Calculated properties

SnZrS4 (C2/m); r²SCAN+D3(BJ); calculated largest gap near EF 1.300 eV; calculated energy gap between occupied and unoccupied states 1.300 eV
VTi3C2N2 (C2/m); r²SCAN+D3(BJ); density of electronic states g(E) within roughly 0.2 eV on either side of the Fermi level 0.453 states/eV per atom
alpha-WB (100) (I41/amd), t_film = 4.7 Å; DFT (r2SCAN); specific surface energy 3.75 J m⁻²
Mo2S3Te (P2/m), neutral S vacancy (site 3 of 3), 24-atom cell, from the pure elements; DFT-LDA (remark: doubtful: it includes the strain energy of another functional's geometry); energy of formation 3.52 eV
ordered V3Mo0.5W0.5Mn4 (Fmmm); DFT (PBEsol); cell volume per atom 11.9 Å³ per atom
GeS2 (P42/nmc), carbon on the sulfur site, site fraction 1/16; DFT (r2SCAN); total magnetization of the cell 2 Bohr magnetons; largest local spin magnetic moment μ_spin 0.869 Bohr magnetons
SnMnMg (P4/nmm), cadmium on the magnesium site, site fraction 1/8; PBEsol+DMFT; maximum PM-phase persistent d-shell moment 3.468 Bohr magnetons; maximum equal-time d-shell moment 3.615 Bohr magnetons
Sn2Ru (I4/mcm), tungsten on the tin site, dopant: W, 25%; hybrid DFT (HSE06); density of electronic states g(E) within roughly 0.4 eV on either side of the Fermi level 0.412 states/eV per atom
Y3LaSi4 (Amm2); HISS+SOC; cell volume per atom 22.5 Å³ per atom
Al3Zn2Y3 (Cmcm), neutral vacant yttrium site (next to 5 Al, 6 Y and 4 Zn), cell size N_atoms = 48; DFT (r2SCAN); average outward movement of the atoms coordinating the defect site -0.009 Å; maximum change in position of a host atom 0.085 Å
Fr3RbCu4 (Pmmm); hybrid DFT (HSE06); cell volume per atom 43.6 Å³ per atom
AlPtMo6 (P-4m2), neutral aluminum-on-platinum antisite, cell size N_atoms = 32; HSEsol; density of electronic states g(E) within roughly 0.4 eV on either side of the Fermi level 0.521 states/eV per atom